amorphous SiO$_{2}$ with a methylated surface, used as a model of SiOCH, having 2.8 Si-CH$_{3}$ and 1.4 OH per square nanometer, reaction O-H* + Ru(dmpd)2 → O-Ru(dmpd)* + Hdmpd (Ru(dmpd)2 = bis(2,4-dimethylpentadienyl)ruthenium), 1.45 nm² cell, gas at 10 Pa; transition-state theory on ωB97M-V//r2SCAN+rVV10 (remark: r2SCAN+rVV10 missed its lab check on sticking probabilities; one patch of a glass that a learned potential made; the saddle may be that of another motion; the slab may have a lower form); log10 of the net rate per site in s⁻¹ at 150 °C, ignoring competing reactions: -6.3; log10 of the net rate per site in s⁻¹ at 250 °C, ignoring competing reactions: -5.2; log10 of the net rate per site in s⁻¹ at 350 °C, ignoring competing reactions: -4.5; log10 of the net rate per site in s⁻¹ at 450 °C, ignoring competing reactions: -3.9
non-crystalline Al$_{2}$O$_{3}$ with 7.2 surface OH groups per square nanometer, reaction O-H* + SiPh(OMe)3 → O-SiPh(OMe)2* + MeOH (SiPh(OMe)3 = trimethoxy(phenyl)silane), 2.22 nm² cell, gas at 10 Pa; transition-state theory on HSE06-D3(BJ)//r2SCAN+rVV10 (remark: r2SCAN+rVV10 missed its lab check on sticking probabilities; a higher saddle may lie on the way; a lower path may exist; an unconfirmed saddle; one patch of a glass that a learned potential made; the saddle may be that of another motion; the slab has a lower form; with estimated vibrations); log10 of the net rate per site in s⁻¹ at 150 °C, ignoring competing reactions: 4.3; log10 of the net rate per site in s⁻¹ at 250 °C, ignoring competing reactions: 4.2; log10 of the net rate per site in s⁻¹ at 350 °C, ignoring competing reactions: 4.2; log10 of the net rate per site in s⁻¹ at 450 °C, ignoring competing reactions: 4.1
a-Si$_{3}$N$_{4}$ surface bearing 4.3 NH$_{2}$ groups and 4.3 NH groups per nm², reaction [C5H7O2]* + Ru(dmpd)2 → dmpd* + [C5H7O2]Ru(dmpd) (Ru(dmpd)2 = bis(2,4-dimethylpentadienyl)ruthenium) at a full inhibitor layer of acetylacetone (enol) (bound by Hacac + NH2* → C5H7O2* + NH3; 3.4 per nm²), less one molecule per cell,, 1.16 nm² cell, gas at 10 Pa; transition-state theory on ωB97M-V//r2SCAN+rVV10 (remark: not checked against measurements; from a constrained structure, not a true saddle; its edge-sharing tetrahedra may be unusually reactive; one patch of a glass that a learned potential made; the final products' energy is unknown; the slab has a lower form; with estimated vibrations); log10 of the net rate per site in s⁻¹ at 150 °C, ignoring competing reactions: -79.1; log10 of the net rate per site in s⁻¹ at 250 °C, ignoring competing reactions: -64.4; log10 of the net rate per site in s⁻¹ at 350 °C, ignoring competing reactions: -54.4
non-crystalline HfO$_{2}$ with 6.7 surface OH groups per square nanometer, reaction O-H* + Hf(MeCp)2Me(OMe) → O-Hf(MeCp)2Me* + MeOH (Hf(MeCp)2Me(OMe) = methoxo(methyl)bis(methylcyclopentadienyl)hafnium) at a full inhibitor layer of acetylacetone (enol) (bound by Hacac + OH* → C5H7O2* + H2O; 3.3 per nm²), 1.19 nm² cell, gas at 10 Pa; transition-state theory on optB88-vdW//r2SCAN+rVV10 (remark: not checked against measurements; a higher saddle may lie on the way; a lower path may exist; a spectator ligand has slipped on or left its metal; a surface atom is drawn up, over an unknown barrier; an unconfirmed saddle; one patch of a glass that a learned potential made; with estimated vibrations); log10 of the net rate per site in s⁻¹ at 150 °C, ignoring competing reactions: -30.4; log10 of the net rate per site in s⁻¹ at 250 °C, ignoring competing reactions: -25.2; log10 of the net rate per site in s⁻¹ at 350 °C, ignoring competing reactions: -21.8
bare copper(111), reaction Hf(OiPr)4 → Hf(OiPr)3* + OiPr* (Hf(OiPr)4 = tetraisopropoxohafnium), 1.48 nm² cell, gas at 10 Pa; transition-state theory on optB88-vdW//r2SCAN+rVV10 (remark: r2SCAN+rVV10 missed its lab check on sticking probabilities; the product can fall back, so it assumes a further step that takes 1 s); log10 of the net rate per site in s⁻¹ at 150 °C, ignoring competing reactions: -3.3; log10 of the net rate per site in s⁻¹ at 250 °C, ignoring competing reactions: -2.8; log10 of the net rate per site in s⁻¹ at 350 °C, ignoring competing reactions: -4.4; log10 of the net rate per site in s⁻¹ at 450 °C, ignoring competing reactions: -5.9
bare molybdenum(110), reaction [C4H9S]* + Ru(tmm)(CO)3 → [C4H9S]Ru(tmm)(CO)2* + CO (Ru(tmm)(CO)3 = tricarbonyl(trimethylenemethane)ruthenium) at a full inhibitor layer of butanethiol (bound by BuSH → C4H9S* + ½ H2; 5.9 per nm²), less one molecule per cell,, 1.54 nm² cell, gas at 10 Pa; transition-state theory on optB88-vdW//r2SCAN+rVV10 (remark: not checked against measurements; from a constrained structure, not a true saddle; the separated products may be too high; the top may be a constrained point on the way into the layer; with estimated vibrations); log10 of the net rate per site in s⁻¹ at 150 °C, ignoring competing reactions: -15.5; log10 of the net rate per site in s⁻¹ at 250 °C, ignoring competing reactions: -13.0; log10 of the net rate per site in s⁻¹ at 350 °C, ignoring competing reactions: -11.3
bare Ru(0001), reaction [C2H3O2]* + Ru(dmpd)2 → dmpd* + [C2H3O2]Ru(dmpd)* (Ru(dmpd)2 = bis(2,4-dimethylpentadienyl)ruthenium) at a full inhibitor layer of acetic acid (bound by AcOH → C2H3O2* + ½ H2; 7.6 per nm²), 1.57 nm² cell, gas at 10 Pa; transition-state theory on optB88-vdW//r2SCAN+rVV10 (remark: not checked against measurements; a surface atom is drawn up, over an unknown barrier; from a constrained structure, not a true saddle; its electronic state is in doubt; the final products' energy is unknown; with estimated vibrations); log10 of the net rate per site in s⁻¹ at 150 °C, ignoring competing reactions: -88.7; log10 of the net rate per site in s⁻¹ at 250 °C, ignoring competing reactions: -72.3; log10 of the net rate per site in s⁻¹ at 350 °C, ignoring competing reactions: -61.1
non-crystalline TiO$_{2}$ with 4.1 surface OH groups per square nanometer, reaction Mo(MeCp)(CO)2(NO) → Mo(MeCp)(CO)(NO)* + CO (Mo(MeCp)(CO)2(NO) = dicarbonyl(methylcyclopentadienyl)(nitrosyl)molybdenum), 1.46 nm² cell, gas at 10 Pa; transition-state theory on HSE06-D3(BJ)//r2SCAN+rVV10 (remark: r2SCAN+rVV10 missed its lab check on sticking probabilities; one patch of a glass that a learned potential made; with estimated vibrations); log10 of the net rate per site in s⁻¹ at 150 °C, ignoring competing reactions: -6.5; log10 of the net rate per site in s⁻¹ at 250 °C, ignoring competing reactions: -5.7; log10 of the net rate per site in s⁻¹ at 350 °C, ignoring competing reactions: -5.1; log10 of the net rate per site in s⁻¹ at 450 °C, ignoring competing reactions: -4.7
bare W(110), reaction SiH2(NEt2)2 → SiH(NEt2)2* + H* (SiH2(NEt2)2 = bis(diethylamino)silane) at a full inhibitor layer of butanethiol (bound by BuSH → C4H9* + S* + ½ H2; 2.7 per nm²), 1.48 nm² cell, gas at 10 Pa; transition-state theory on r2SCAN+rVV10 (remark: not checked against measurements; assumes that the H is carried off; from a constrained structure, not a true saddle; the inhibitors move aside, over an unknown barrier; the top may be a constrained point on the way into the layer; with estimated vibrations); log10 of the net rate per site in s⁻¹ at 150 °C, ignoring competing reactions: -8.3; log10 of the net rate per site in s⁻¹ at 250 °C, ignoring competing reactions: -7.3; log10 of the net rate per site in s⁻¹ at 350 °C, ignoring competing reactions: -6.6
bare TiN(100), reaction [C5H7O2]* + Hf(NMe2)4 → NMe2* + [C5H7O2]Hf(NMe2)3* (Hf(NMe2)4 = tetrakis(dimethylamido)hafnium) at a full inhibitor layer of acetylacetone (enol) (bound by Hacac → C5H7O2* + ½ H2; 3.4 per nm²), less one molecule per cell,, 1.78 nm² cell, gas at 10 Pa; transition-state theory on optB88-vdW//r2SCAN+rVV10 (remark: not checked against measurements; other bonds change too; the product can fall back, so it assumes a further step that takes 1 s; with estimated vibrations); log10 of the net rate per site in s⁻¹ at 150 °C, ignoring competing reactions: -17.0; log10 of the net rate per site in s⁻¹ at 250 °C, ignoring competing reactions: -16.7; log10 of the net rate per site in s⁻¹ at 350 °C, ignoring competing reactions: -17.3
amorphous WO3 with 4.1 OH per nm² (a model of tungsten's native oxide), reaction Ru(tmm)(CO)3 → Ru(tmm)(CO)2* + CO (Ru(tmm)(CO)3 = tricarbonyl(trimethylenemethane)ruthenium) at a full inhibitor layer of acetic acid (bound by AcOH + OH* → C2H3O2* + H2O; 3.4 per nm²), less one molecule per cell,, 1.46 nm² cell, gas at 10 Pa; transition-state theory on r2SCAN+rVV10 (remark: not checked against measurements; from a constrained structure, not a true saddle; one patch of a glass that a learned potential made; the separated products may be too high; with estimated vibrations); log10 of the net rate per site in s⁻¹ at 150 °C, ignoring competing reactions: -13.1; log10 of the net rate per site in s⁻¹ at 250 °C, ignoring competing reactions: -10.8; log10 of the net rate per site in s⁻¹ at 350 °C, ignoring competing reactions: -9.1
m-ZrO$_{2}$($\bar{1}$11) hydroxylated with 4.5 bridging OH nm⁻², reaction SiMe3(NMe2) → SiMe3* + NMe2* (SiMe3(NMe2) = (dimethylamino)trimethylsilane), 1.33 nm² cell, gas at 10 Pa; transition-state theory on optB88-vdW//r2SCAN+rVV10 (remark: r2SCAN+rVV10 missed its lab check on sticking probabilities; includes a rearrangement of the surface; the product can fall back, so it assumes a further step that takes 1 s; the saddle may be that of another motion; with estimated vibrations); log10 of the net rate per site in s⁻¹ at 150 °C, ignoring competing reactions: -7.2; log10 of the net rate per site in s⁻¹ at 250 °C, ignoring competing reactions: -8.8; log10 of the net rate per site in s⁻¹ at 350 °C, ignoring competing reactions: -9.9; log10 of the net rate per site in s⁻¹ at 450 °C, ignoring competing reactions: -10.7
clean NiAl(110), reaction Hf(NMe2)4 → Hf(NMe2)3* + NMe2* (Hf(NMe2)4 = tetrakis(dimethylamido)hafnium) at a full inhibitor layer of aniline (bound by aniline → C6H6N* + ½ H2; 4.3 per nm²), 0.92 nm² cell, gas at 10 Pa; transition-state theory on rev-vdW-DF2//r2SCAN+rVV10 (remark: not checked against measurements; from a constrained structure, not a true saddle; its electronic state is in doubt; the final products' energy is unknown; the inhibitors move aside, over an unknown barrier; with estimated vibrations); log10 of the net rate per site in s⁻¹ at 150 °C, ignoring competing reactions: -58.6; log10 of the net rate per site in s⁻¹ at 250 °C, ignoring competing reactions: -48.7; log10 of the net rate per site in s⁻¹ at 350 °C, ignoring competing reactions: -42.0